DFT results

ordered In$_{0.5}$Al$_{0.5}$P$_{0.5}$As$_{0.5}$ (space group R3m), zinc on the indium site, 1/7 substitution by PBEsol+D3(BJ) (remark: doubtful: it includes the strain energy of another functional's geometry) → substitution energy 0.54 eV
β1-trinickel silicide (111), 6.1 Å thin film by PBE → density of states within about 0.2 eV of the Fermi level 1.027 states/eV per atom